Computed values

According to LDA, ScCuAgAl$_{3}$ [P6$_{3}$/mmc, hexagonal] (remark: doubtful: it includes the strain energy of another functional's geometry) has a mixing enthalpy with respect to P6/mmm ScCu$_{2}$Al$_{3}$ and P6/mmm ScAg$_{2}$Al$_{3}$ of 23.29 meV/atom.